Computed values

crystal & symmetry & system & method & remark & result \\
\hline
MgZn₄ & #12 & neutral vacancy on the Zn sublattice, 30-atom supercell, Zn-rich conditions & HSE06 & doubtful: it includes the strain energy of another functional's geometry & formation energy 0.4 eV \\
I₂Mg₂Se & #164 & - & optB86b-vdW & - & volume 28 Å³/atom \\
CuSnZr & #62 & - & HSE06 & doubtful: it includes the strain energy of another functional's geometry & formation energy -0.5 eV/atom \\
Ga₅P₃Sb₂ & #44 & - & r²SCAN+D3(BJ) & - & volume 23 Å³/atom \\